We ran r²SCAN+rVV10 on (0001)-oriented α-quartz SiO2 taken from a bare surface of siloxane bridges to a loading of 0.7 adsorbed HBr per nm² (1.44 nm² supercell) (remark: a rebuilt layer, which a real surface needn't reach) and found that its mean Bader charge per added hydrogen atom bonded to 1 O is 0.64 e and its average H–O distance for added H with 1 bonded O neighbours is 0.972 Å. When the reaction Al-O + HF → Al-F + H-O of one molecule with one Al-O bond in amorphous Al2SiO5 (at one 1.75 Å bond picked as typical, with the attacked Al bonded to 4 O, and the leaving O to 3 Al at angles of 93° and 146° to the bond) is calculated with rev-vdW-DF2 on r²SCAN+rVV10 geometries (remark: the same calculation in r2SCAN+rVV10 missed its lab check on reaction energies; a learned potential made the glass; other bonds change too; the search is unsure in glasses with a metal), the energy of reaction from the separated gas molecule and glass, negative when energetically favored is -0.34 eV. When CF3CHCHC(CF3)O on Al-terminated θ-CuAl2(001) is calculated with r²SCAN+rVV10//rev-vdW-DF2 (remark: the same calculation in rev-vdW-DF2 missed its lab check), the ΔE_ads (negative for stable adsorption) is -3.50 eV and the formation energy w.r.t. H2O(g) + CH4(g) + HF(g) + H2(g) is 6.88 eV. When the etch step *PtCl + *Cl → PtCl2(g) (the Pt is an adatom, and takes Cl from the terrace) on Pt(111) with a terrace Cl density of 3.7 per nm² (1.07 nm² supercell) is calculated with r²SCAN+rVV10 (remark: not checked against measurements; a higher saddle may lie on the way; its electronic state is in doubt; the open-shell product is less sure; the saddle may be that of another motion), the overall energy barrier, desorption included (largest energy rise from any state to any later state) is 3.33 eV. When gaseous BOF (name: fluorooxoboron) is calculated with binary-encounter-Bethe (BEB) theory on Hartree-Fock orbitals with an ωB97M-V threshold (remark: not checked against measurements), the σ_ion (total, electron impact, 200 eV) is 3.36 Å², the σ_ion (total, electron impact, 500 eV) is 2.17 Å² and the σ_ion (total, electron impact, 1000 eV) is 1.37 Å². We ran r2SCAN on Sc on In's site at the antiphase boundary on (110) in InAs (space group F-43m) (translated along the interface relative to the ideal geometry, total charge 0) (remark: not checked against measurements) and found that its E_seg at the site nearest the fault plane, negative for binding is 0.725 eV and its minimum segregation energy among sites near the fault, negative if attractive is -0.032 eV. We ran r²SCAN+rVV10 on a free-standing (110) film of 8 cation layers cut from polar orthorhombic (Pca21) Hf0.5Zr0.5O2 (polar axis c, Hf and Zr in alternate planes, with 2 × (O replaced by 2 F) on each face per 37 Å² cell) (remark: not checked against measurements) and found that its σ_surf along the 5.06 Å cell vector (tension-positive convention) is -1.07 N/m, its surface stress perpendicular to the 5.06 Å cell edge (tensile positive) is -0.99 N/m and its magnitude of the shear component of the surface stress along the 5.06 Å axis is 0.00 N/m. We ran transition-state theory on rev-vdW-DF2//r²SCAN+rVV10 on the reaction Ru(tmm)(CO)3 → Ru(tmm)(CO)2* + CO* (Ru(tmm)(CO)3 = tricarbonyl(trimethylenemethane)ruthenium) at a full inhibitor layer of diethyl sulfide (bound by Et2S → C4H9S* + ½ H2; 2.7 per nm²) on Cu(111) (clean surface) (1.48 nm² supercell, gas pressure 10 Pa) (remark: not checked against measurements; the inhibitors move aside, over an unknown barrier; the top may be a constrained point on the way into the layer; with estimated vibrations) and found that its log10 of the forward rate constant from the adsorbed state (s⁻¹) at 250 °C is -0.2.